{"formula": "AuAg3S2", "sg": "Ibam", "case": "(0 1 0) facet, 6.3 Å film", "xc": "HSE06", "calculated band-gap energy [eV]": 2.7}
{"formula": "BaPdO3", "sg": "C2/m", "case": "(100) surface, 9.7 Å film", "xc": "HSE06", "calculated band-gap energy [eV]": 3.3}